Computed values

r²SCAN+SOC gives a (100)-oriented tetragonal Y₂Pt₂In surface in #127 (slab thickness = 3.8 Å) a work function of 2.68 eV.
r2SCAN meta-GGA predicts that a (100)-oriented tetragonal Ti₂TaGe₂ surface in #127 (slab thickness = 6.8 Å) has a work function of 4.16 eV.
MVS predicts that the (001) surface of Pd8AuSn2 in Immm (12.0 Å film) has a work function of 4.72 eV.
HSE06 hybrid DFT gives a (101̄0)-oriented rhombohedral CaCu₂Si surface in #166 (slab thickness = 4.7 Å) a work function of 2.98 eV.
r2SCAN meta-GGA predicts that a film, in (100) orientation, of TiIrAl₂ (≈8 Å thick, Al → Si substitution at the outermost Al sites) has a work function of 4.22 eV.
r2SCAN meta-GGA gives a film, in (101̄0) orientation, of Y₃Pt₂AuZn₃ (≈13 Å thick, Y → La substitution at the outermost Y sites) a work function of 2.68 eV.
r²SCAN+SOC predicts that a (112̄0)-oriented rhombohedral Zr₆InC surface in #148 (slab thickness = 8.5 Å) has a work function of 3.45 eV.
r2SCAN meta-GGA gives a film, in (110) orientation, of RhCu₄Al₅ (thickness ≈ 9 Å, indexed as {310} in the underlying cubic cell, Ag substituted for the outermost Cu) a work function of 4.18 eV.
DFT (PBEsol) predicts that a (110)-oriented B2 ScAg surface (slab thickness = 12.0 Å) has a work function of 3.66 eV.
r2SCAN meta-GGA predicts that a (001)-oriented monoclinic NiAu₂ surface in #12 (slab thickness = 6.7 Å) has a work function of 4.95 eV.
HSE06 hybrid DFT gives a (010)-oriented orthorhombic PdIrTe₃ surface in #36 (slab thickness = 10.4 Å) a work function of 5.02 eV.
r2SCAN meta-GGA gives the (10-10) surface of Sc3Ru3BP2 in P-62m (22.6 Å film) a work function of 3.62 eV.